Calculated properties

crystal & symmetry & system & theory & remark & result & measured \\
\hline
monoclinic BaCdF$_6$Rb$_2$ & P2$_1$ & - & DFT (r2SCAN) & - & crystallographic density D$_x$ 4.47 g/cm^3; cohesive energy 4.13 eV atom⁻¹ & - \\
monoclinic CdI$_2$O$_2$Pb$_2$ & C2/m & - & GLLB-SC & - & computed ΔE$_g$ (smallest vertical gap minus band gap, GLLB-SC) 0.35 eV & - \\
ZnTe (dopant: Sb, doping density: 10^17.5/cm³, growth: 320 °C at anion share 0) & - & - & VASP (PBEsol) & - & log10 of the p-type carrier density in 1/cm³ 17.36; log₁₀ of the solute saturation concentration in cm⁻³ 18.62; μ − μ$_{sat}$ -0.242 eV & - \\
hexagonal B$_6$CrV$_2$ & P6/mmm & - & DFT (PBEsol) & - & volume per atom 7.6 Å3/atom & - \\
(100) zircon-type hafnium silicate surface & - & - & r2SCAN+rVV10 & - & ionization potential (IP) 7.81 eV & - \\
tetragonal HfLi$_2$PtSb$_2$ & P$\bar{4}$m2 & - & r2SCAN+rVV10 & - & magnetic moment per atom 0.00 μ_B/atom & - \\
MoS2: monolayer MoS2 with 1 H added and 3 Mo removed, structure d930fa & - & - & our DFT code (PBEsol) & - & net change in energy since the start -1.78 eV & - \\
21-micron film of diamond-structure carbon containing 2 × 10¹⁵ dopants per cm³ & - & - & Band-to-band tunnelling model with HSE06 gap and PBE momentum matrix elements & an upper limit & decimal logarithm of the current density due to tunnelling at breakdown -20 A/cm² & - \\
trigonal LiNOTi & P$\bar{3}$m1 & - & r2SCAN+rVV10 & - & volume per atom 10.4 Å3/atom & - \\
Sn in strained Al$_{20}$Ga$_{26}$B$_2$N$_{48}$ (ε = +2%) & - & - & our DFT code (r2SCAN, Freysoldt) & - & (+/−) level depth -0.554 eV; defect correlation energy U 1.20 eV & - \\
(10$\bar{1}$1) trigonal O$_6$PbSi$_2$ surface & P$\bar{3}$1m & - & band alignment in G0W0 (on r2SCAN's bands) & - & ionisation energy of the most stable surface (G₀W₀) 9.47 eV; electron affinity χ at the G_0W_0 level 6.21 eV & - \\
tetragonal HHf$_2$OSc$_2$ & P$\bar{4}$m2 & - & DFT (PBE) & - & heat of formation -1.01 eV atom⁻¹ & - \\
monoclinic Po$_4$ScTe$_2$Zr$_2$ & C2/m & - & r2SCAN+rVV10 & - & crystallographic density D$_x$ 7.54 g/cm^3; energy relative to competing phases 31 meV per atom; cohesive energy 4.34 eV atom⁻¹; DOS at E$_F$ 0.26 per eV per atom & - \\
rhombohedral BrN$_2$O$_4$Pa$_3$ & R3m & without spin polarization & DFT (PBE) & - & crystallographic density D$_x$ 9.34 g/cm^3; cohesive energy 7.32 eV atom⁻¹ & - \\
CeB2 & P6/mmm & - & DFT (PBE) & - & volume per atom 12.3 Å3/atom & - \\
ZrN (B$_1$) phase at N richness 0.2 & - & - & our DFT code (PBE, five facets) & - & share of {100} facets 100 %; mean work function 2.32 eV; spread in electron work function (EWF) 0 meV & - \\
orthorhombic AsLa$_2$Ni$_2$ & Cmcm & - & r2SCAN+rVV10 & - & crystallographic density D$_x$ 7.22 g/cm^3; energy relative to competing phases 120 meV per atom; cohesive energy 5.05 eV atom⁻¹; DOS at E$_F$ 0.65 per eV per atom & - \\
orthorhombic KN$_7$P$_4$ & Pmn2$_1$ & - & DFT (r2SCAN) & - & heat of formation -0.64 eV atom⁻¹ & - \\
AcCuSi & P63/mmc & (10-11) surface & DFT (r2SCAN) & - & surface energy σ 1.20 J m-2 & - \\
GdCu & Pnma & - & DFT (r2SCAN) & - & heat of formation -0.18 eV atom⁻¹ & - \\
hexagonal CuSiTm & P6$_3$/mmc & - & DFT (r2SCAN) & 4f moments left out & magnetic moment per atom 0.00 μ_B/atom & saturation moment per atom = 2.03 μB (Ni2In type) \\
hexagonal NiPZr & P$\bar{6}$m2 & - & DFT (PBEsol) & - & crystallographic density D$_x$ 6.95 g/cm^3; DOS at E$_F$ 0.62 per eV per atom & - \\
rhombohedral Ba$_3$NaO$_6$Ta & R$\bar{3}$c & - & DFT (r2SCAN) & - & volume per atom 16.6 Å3/atom & - \\
(112) D022 MoNi$_3$ surface & - & - & PET-MAD, on structures that it relaxed and DFT didn't & on (112), nearest to Mo and Ni & N$_2$ dissociation barrier starting from the gas-phase molecule, with energies and relaxed structures from a machine-learned interatomic potential 0.43 eV; energy barrier for N$_2$(ads) dissociation from a machine learning force field (MLFF), with structures optimised by the same model 0.99 eV; transition-state energy for N$_2$ dissociation (MLIP energies and geometries) 0.43 eV & - \\
WS$_2$ (dopant: Ta, doping density: 10^20/cm³, growth: 900 °C at anion share 0) & - & - & VASP (PBEsol with hybrid band edges) & - & log10 of the p-type carrier density in 1/cm³ 18.79; μ − μ$_{sat}$ -0.415 eV & - \\
orthorhombic PdY & Cmcm & - & DFT (r2SCAN) & - & heat of formation -0.92 eV atom⁻¹ & PdY (phase not stated): formation enthalpy = -0.984 eV/atom (298 K, high temperature calorimetry) \\
trigonal Al$_3$BiO$_6$ & P$\bar{3}$ & - & hybrid DFT (HSE06) & - & computed minimum direct band gap 4.67 eV & - \\
silicon-doped AlGaN alloy (81% Al, doping level 10^19.1 cm^-3, growth conditions T = 1050 °C and Δμ(N) = −0.1 eV) & - & - & HSE (32% exact exchange) defect energies with charge neutrality & the most electrons that any dose of the donor gives & log₁₀(doping limit/cm⁻³) 15.79 & - \\
(001) tetragonal BaGeIr$_2$Si surface & I4mm & - & DFT (r2SCAN) & - & surface energy σ 0.82 J m-2 & - \\
LaRe4Si2 & Cmmm & (010) surface & DFT (PBE) & - & surface energy σ 1.40 J m-2 & - \\
Th2N2Te & P-3m1 & - & DFT (r2SCAN) & - & crystallographic density D$_x$ 9.35 g/cm^3; energy relative to competing phases 83 meV per atom; cohesive energy 6.74 eV atom⁻¹ & Th2N2Te ((Na0.25Bi0.75)2O2Cl type, I4/mmm): density = 9.44 g/cm³ (X-ray density) \\
BaZnTiSe4 & P4/nbm & - & r2SCAN+rVV10 & - & volume per atom 29.1 Å3/atom & - \\